Calculated properties

According to PBE, α-pentatantalum trisilicide (-3% biaxial strain in the (110) plane, other dimensions held) has a density of states within about 0.4 eV of the Fermi level of 0.355 states/eV per atom, an energy relative to the unstrained cell of 50.06 meV/atom and a mean in-plane stress, positive in tension of -17.89 GPa.
According to PBE, Zr₃Hf₂S₁₀ (I4/mmm) (at 1.5 GPa) has a density of states within about 0.4 eV of the Fermi level of 0.212 states/eV per atom.
At the PBE level, ZrVP (Pnma) (-1% biaxial strain in the (100) plane) shows a density of states within about 0.4 eV of the Fermi level of 0.502 states/eV per atom.
According to r²SCAN, CsOs₂O₆ (Fd3̄m) (at 6 GPa) has a density of states within about 0.4 eV of the Fermi level of 0.553 states/eV per atom.
At the PBE level, TaCl4 (P4/mcc) (remark: doubtful) shows a density of states within about 0.4 eV of the Fermi level of 0.079 states/eV per atom.
At the LDA level, Ta6C5 (C2/m) (on the lattice of W6C5) shows a density of states within about 0.4 eV of the Fermi level of 0.293 states/eV per atom.
At the LDA level, TiMo₂NbS₈ (P3m1) shows a density of states within about 0.4 eV of the Fermi level of 0.316 states/eV per atom.
According to WC, Ni3B (Pnma) has a density of states within about 0.4 eV of the Fermi level of 0.910 states/eV per atom.
According to r²SCAN, Co₉Cu₅ (P3m1) has a density of states within about 0.4 eV of the Fermi level of 0.668 states/eV per atom, a spin polarisation near the Fermi level of -59.06 % and a largest spin moment on one atom of 1.949 μB.
According to r²SCAN, HfNb₃O₈ (Pmmm) (+1.6% biaxial strain in the (001) plane) has a density of states within about 0.4 eV of the Fermi level of 0.461 states/eV per atom, an energy relative to the unstrained cell of 10.02 meV/atom and a mean in-plane stress, positive in tension of 8.221 GPa.
At the r²SCAN level, NbW2MoTe8 (P3m1) (at 4 GPa) shows a density of states within about 0.4 eV of the Fermi level of 0.248 states/eV per atom.
According to LDA, RbOs2O6 (Fd-3m) has a density of states within about 0.4 eV of the Fermi level of 0.599 states/eV per atom.